GeP, P-site Si in a sheet, 1 out of 18 by HSEsol (remark: doubtful) -> ionization potential 5.81 eV
Cs₂KRhCl₆(110) surface in Fm3̄m, t_film = 11.2 Å by HSE06 hybrid DFT -> ionization potential 6.65 eV
SnGeO₄(001) surface in C2/m, t_film = 22.3 Å by HSE06 hybrid DFT -> ionization potential 9.49 eV
Cs₄RhO₄(100) surface in I4/m, t_film = 4.3 Å by WC (remark: not the ground state) -> ionization potential 1.07 eV